- Ti–O bond cleavage in Ti(OH)3-OTi(OH)3 (a cluster model of TiO2) by Cl⁻ in aqueous solution, extra explicit waters: 3, etchant: 1 M, path: new group binds to the metal first: ωB97M-V/C-PCM//B3LYP-D4 (remark: this method missed its lab check; the change with temperature is unreliable; the metal has fewer neighbors than in many solids, so may react far more easily than its film; the metal may hold too few waters; ωB97M-V's barriers on metals are below measured ones; forms with a further bridge, which can be much lower, were left out) decadic logarithm of the Eyring–Polanyi rate per bond in s⁻¹ at 80 °C with etchant at 1 mol dm⁻³ 1.8
- aqueous cleavage of the P-O bond of PO(OH)2-OPO(OH)2 (a cluster model of phosphosilicate glass) by F⁻, associative attack at 1 molar etchant, with 3 more water molecules included explicitly: LC-ωPBE-D3(BJ)/SMD//B3LYP-D4 (remark: this method missed its lab check; the change with temperature is unreliable) decadic logarithm of the Eyring–Polanyi rate per bond in s⁻¹ at 80 °C with etchant at 1 mol dm⁻³ 0.5
- water-induced rupture of the Ge–Ge bond in the model SiGe cluster Ge(GeH3)(SiH3)(OH)-GeH3 in aqueous medium, 3 additional explicit water molecules, pure water, direct pathway without an adduct: PBE0-D3(BJ)/SMD//B3LYP-D4 (remark: this method missed its lab check; the change with temperature is unreliable; ωB97M-V's barriers for Ge and SiGe are far above those from measured etch rates) log10 of the per-bond transition state theory rate in s⁻¹ at 80 °C in pure H2O -9.6, log10 of the per-bond transition state theory rate in s⁻¹ at 160 °C in pure H2O -7.0
- Si-Si bond-breaking attack of HF2⁻(aq) on the SiHF2-SiH3 cluster model of silicon, associative attack at 1 molar etchant, with 3 more water molecules included explicitly: ωB97M-V/C-PCM//B3LYP-D4 (remark: this method missed its lab check; the change with temperature is unreliable) decadic logarithm of the Eyring–Polanyi rate per bond in s⁻¹ at 80 °C with etchant at 1 mol dm⁻³ 1.7
- reaction in water in which H2O2, acting with the F⁻ anion, oxidizes the Ge–Si bond of Ge(SiH3)(OH)2-SiH3 (a molecular model of SiGe), 3 more explicit waters, c(etchant) = 1 mol/L, etchant preassembled, oxidation in multiple steps: r2SCAN-D4/SMD//B3LYP-D4 (remark: this method missed its lab check; the change with temperature is unreliable; ωB97M-V's barriers for Ge and SiGe are far above those from measured etch rates) decadic logarithm of the Eyring–Polanyi rate per bond in s⁻¹ at 80 °C with the pre-formed etchant complex at 1 mol dm⁻³ 3.0
- Si–O bond cleavage in SiF3-OSiH3 (a cluster model of SiO2) by aqueous F⁻ in the presence of NH4⁺, 3 extra explicit H2O, [preassociated etchant] = 1 M, associative mechanism: PBE0-D3(BJ)/SMD//B3LYP-D4 (remark: this method missed its lab check; the change with temperature is unreliable) decadic logarithm of the Eyring–Polanyi rate per bond in s⁻¹ at 80 °C with the pre-formed etchant complex at 1 mol dm⁻³ 6.4
- the aqueous cleavage of the Si-N bond of Si(OH)3-NH2 (a cluster model of silicon nitride) by F⁻, no further explicit waters, etchant at 1 mol/L, associative path: ωB97M-V/C-PCM//B3LYP-D4 (remark: this method missed its lab check; the change with temperature is unreliable; with so few waters the separated reactants lie too high, so the etchant seems too reactive; ωB97M-V's Si-N barriers are far below those from measured etch rates) decadic logarithm of the Eyring–Polanyi rate per bond in s⁻¹ at 80 °C with etchant at 1 mol dm⁻³ 2.0
- wet-etch reaction in which liquid water breaks the Ge-Ge bond of germanium modeled as a GeH(GeH3)F-GeH3 cluster, 3 additional explicit water molecules, pure water, associative mechanism: r2SCAN-D4/SMD//B3LYP-D4 (remark: this method missed its lab check; the change with temperature is unreliable; ωB97M-V's barriers for Ge and SiGe are far above those from measured etch rates) log10 of the per-bond transition state theory rate in s⁻¹ at 80 °C in pure H2O -7.7, log10 of the per-bond transition state theory rate in s⁻¹ at 160 °C in pure H2O -5.4